At the LAK with a full core hole on r2SCAN geometries level, an O atom (neighbours Ga at 1.86 Å (which has 4 O), Ga at 1.91 Å (5 O), Zn at 2.00 Å (4 O)) in amorphous InGaZnO₄ cooled from the melt at 3 K/ps (sample 3, generated by quenching, no defect introduced, smeared by 1 eV, energy axis anchored to the peak position measured for ZnO) (remark: not checked against measurements; a learned potential made the glass) shows a cross section at the 1st of 3 maxima in the O K-edge NEXAFS spectrum of 1.45 Mb, a σ_abs at O K-edge peak 2 of 3 of 0.63 Mb and an oxygen K-edge X-ray absorption cross section at peak 3 of 3 of 0.61 Mb.
According to DFT-PBEsol, planar-constrained hexagonal h-GaN with 25% of the cations replaced by B (0 GPa, Ga₃₆B₁₂N₄₈ quasirandom supercell, single configuration) (remark: not checked against measurements) has an energy difference from the wurtzite phase, E − E_wurtzite of 349.1 meV per formula unit.
According to PBE0-D3(BJ)//ωB97X-D3(BJ), the gas-phase dissociative electron attachment e⁻ + Si(NH2)(OMe) → Si(NH2)⁻ + OCH3 (remark: not checked against measurements; a ground state's spin is unsure) has a thermodynamic threshold (T = 0 K) of 4.25 eV.
At the optB88-vdW//rev-vdW-DF2 level, the reaction H2* + Cl* → HCl* + H* on Al/Ni-terminated NiAl(110) (remark: not checked against measurements) shows a reaction energy with each species adsorbed separately of 0.62 eV.
At the r2SCAN+rVV10 level, the reaction Si-O + HF → Si-F + H-O of one molecule with one Si-O bond in BPSG oxide with atomic ratios B/Si = 3/14 and P/Si = 2/14 (simulation cell Si₂₈B₆P₄O₇₅) (one representative site, d(Si–O) = 1.61 Å, ∠Si–O–Si = 137°, attacked Si bound to 4 O, leaving O to 2 Si) (remark: the glass is a bond-switching model) shows a zero-point shift in the energy of the molecular precursor state at the bond (free gas and empty glass as reference) of 0.07 eV and a ZPE(products) − ZPE(free reactant molecule) − ZPE(empty glass) of 0.09 eV.
According to r2SCAN+rVV10//rev-vdW-DF2, MoO₂(NH₂)Cl* dissociation to MoO₂(NH₂)* and Cl* on the Mo/N termination of β-Mo₂N(001) (remark: this method puts whole depositions too far uphill) has a reaction energy with each species adsorbed separately of 0.54 eV.
At the r2SCAN+rVV10 level, an unsupported 8-cation-layer (011) slab cleaved from ferroelectric o-HfO₂ (Pca21) (top and bottom surfaces each with 3 adsorbed H₂O per 37 Å² cell, polar direction c) (remark: not checked against measurements) shows a CN_eff (cation layer 7 from the polarization's positive face) of 6.7 and a CN_eff (cation layer 8 from the polarization's positive face) of 6.4.
At the r2SCAN+rVV10 level, the reaction Si2H6(g) + H* → SiH3* + SiH4(g) (exchange with a surface group; the molecule's Si atom gives one of its own H atoms to the leaving group, and takes the surface's) at a surface Si atom on H-covered Si0.75Ge0.25(001)-2×1, strained to the lattice of Si (−1.0%) (2.36 nm² cell) (remark: one random arrangement of the alloy) shows a transition-state interatomic distance of the Si–Si bond made in the reaction of 3.18 Å, a distance between Si and H at the transition state, the shorter of two bonds the reaction forms of 1.60 Å, a TS bond distance Si-H, longer of the two bonds formed in the reaction of 2.34 Å, a TS bond length of the Si–Si bond that is cleaved of 2.52 Å, a R(Si-H) in the transition-state geometry, shorter of the two bonds broken of 1.50 Å and a TS bond length of the longer of the two Si–H bonds that are cleaved of 1.76 Å.